At the LDA level, Sc<sub>2</sub>AlGaN<sub>4</sub> [Pm] (at 10 GPa) shows a calculated smallest direct gap of 1.762 eV. According to PBEsol, Ta2FeCo2 [Immm] has a formation energy of -0.1 eV/atom. At the HSE06 level, Sr<sub>4</sub>Ir<sub>4</sub>Ga<sub>2</sub>PbGe [I4mm] shows a calculated band gap of 0.0 eV. At the r2SCAN level, ZnY2Pd3 [P4/mmm] (-2% biaxial strain in the (001) plane) shows a volume of 19 Å³/atom.